With HSE06, we obtain for Cd2ZnS3 in P63mc a formation energy of -0.82 eV/atom.
Calculations on the cesium zinc hydride Cs₂ZnH₄ in I4/mmm, no. 139 with WC yield a formation energy of -0.30 eV/atom.